Simulation summary

Q: What does WC give for the (0001) surface of Pd2AuSn4 in No. 166 (9.2 Å film)?
A: The N(E) within ~0.2 eV of E_F is 0.648 states/eV per atom.

Task: estimate the DFT-LDA result for the (110) surface of CaLaCuGa in F-43m (10.2 Å film).
Answer: N(E) within ~0.2 eV of E_F 0.633 states/eV per atom

Task: estimate the PBEsol+SOC result for a (10-10) film of CoSn (about 10 Å thick, with Si for the outermost Sn).
Answer: N(E) within ~0.2 eV of E_F 0.929 states/eV per atom, maximum local spin moment 0.415 μB and maximum magnitude of the site-projected orbital moment 0.043 μB

Task: estimate the SG4 result for the (010) surface of ZrCoSi in No. 62 (5.7 Å film).
Answer: N(E) within ~0.2 eV of E_F 0.789 states/eV per atom